With DFT (PBEsol), we obtain for ordered Rb0.5Li0.5Br (Immm) (remark: doubtful) a hole mass (harmonic mean over directions) of 1.095 m_e, a transverse speed of sound in a polycrystal of 1.237 km/s and an elastic Debye temperature of 132.5 K.

Calculations on Na2RaSnSe4 (I-42m) with MS-PBEl (remark: doubtful) yield a hole mass (harmonic mean over directions) of 1.190 m_e.

Calculations on ordered ZnSn0.5Ge0.5WO6 (P-3) with DFT (PBEsol) (remark: doubtful) yield a hole mass (harmonic mean over directions) of 3.770 m_e.

Calculations on ordered Cs1.5Rb0.5NaAs (P3m1) with HSEsol (remark: doubtful) yield a hole mass (harmonic mean over directions) of 2.410 m_e.

Calculations on Ag3I2ClBr6 (C2/m) with r2SCAN meta-GGA yield a hole mass (harmonic mean over directions) of 1.109 m_e and an energy of mixing from AgIBr2 and AgClBr2 in the C2/m structure of 3.845 meV/atom.

Calculations on Al4Se3STe2 (Cm) with r2SCAN meta-GGA yield a hole mass (harmonic mean over directions) of 1.601 m_e, a shear modulus (Hill average) of 20.24 GPa, a Young's modulus (Hill average) of 48.95 GPa, an energy of mixing from Al2Se2Te and Al2S2Te in the I41md structure of 1.105 meV/atom, a Poisson's ratio (Hill average) of 0.209 and a longitudinal speed of sound in a polycrystal of 3.836 km/s.

With LAK, we obtain for Zn2Sn2SiGeO10 (C2) (remark: doubtful) a hole mass (harmonic mean over directions) of 1.509 m_e.

Calculations on KLiSeO4 (Imm2) with r2SCAN meta-GGA (remark: doubtful) yield a hole mass (harmonic mean over directions) of 2.323 m_e.

With DFT (PBEsol), we obtain for monoclinic lanthanum disulfide a hole mass (harmonic mean over directions) of 0.431 m_e.

With DFT-LDA, we obtain for trigonal potassium hexahydridosilicate a hole mass (harmonic mean over directions) of 0.850 m_e.

Calculations on In2TeS (Ima2) with HISS yield a hole mass (harmonic mean over directions) of 0.322 m_e.

With r2SCAN meta-GGA, we obtain for InSnI3 (C2/m) a hole mass (harmonic mean over directions) of 0.501 m_e.

Calculations on Ba3CaZn2N2Sb2 (Pm) with r2SCAN meta-GGA yield a hole mass (harmonic mean over directions) of 0.240 m_e and an energy of mixing from Ca2ZnNSb and Ba2ZnNSb in the P21/m structure of 17.57 meV/atom.

With DFT-LDA, we obtain for ordered Hg0.4Zn0.6S (Imm2) a hole mass (harmonic mean over directions) of 0.638 m_e.

With rev-vdW-DF2, we obtain for Pb2SBr2 (Cmcm) a hole mass (harmonic mean over directions) of 0.845 m_e.

With r2SCAN meta-GGA, we obtain for Sr2SnTe3 (C2/c) a hole mass (harmonic mean over directions) of 0.660 m_e.